DFT results

| Formula | Symmetry | System | Theory | E − E(P3m1) [meV per atom] |
|---|---|---|---|---|
| 2H-SiC | P63mc | started as wurtzite | GFN1-xTB (tight binding) | -638.6 |